r2SCAN meta-GGA run on NbMo3O11 (Cm) finished: density = 4.51 g/cm³, energy above competing phases = 55 meV/atom, cohesive energy = 5.87 eV/atom, states at Fermi level = 0.10 per eV per atom